Calculated properties

orthorhombic ordered W<sub>0.25</sub>Mo<sub>0.75</sub>S<sub>2</sub> (Imm2, #44) / PET-OMat-S+D3(BJ) (machine-learned potential) (remark: without LO-TO splitting) / top zone-centre optical mode: 461 cm-1